Computed values

formula  space group  system  method  remark  result
CaGa2Al2  P4/nmm  (100) surface, 8.6 Å film  DFT-PBEsol  -  work function 4.0 eV
BaCaAs₂  P6̄m2  -  DFT (r2SCAN)  doubtful: the gap is so narrow that the bands may be inverted  directionally averaged hole effective mass (harmonic mean) 0.685 m₀
RbAuS₂  P4/mbm  -  PET-OMat-S (machine-learned potential)  -  bulk modulus 24 GPa
K₂FeGeTe₄  I4̄2m  V(Fe)⁰, vs. pure elements, 32 atoms/cell  DFT-PBEsol  -  E_form 0.4 eV
Ba₂LaTaO₆  R3̄  Ce(Ba), x_Ce = 12.5%  DFT (r2SCAN)  -  maximum site-projected spin moment 1.222 Bohr magnetons
Nb2GaC MAX phase  P63/mmc  Si substituting for C, 1 in 8  DFT-PBEsol  -  substitutional energy 3.2 eV
V₅Ga₂Si  I4/mcm  -  r2SCAN+rVV10  -  DOS within ~0.4 eV of EF 0.550 states/eV per atom
CaLa2Ag6  P6/mmm  -  hybrid DFT (HSE06)  -  DOS within ~0.4 eV of EF 0.573 states/eV per atom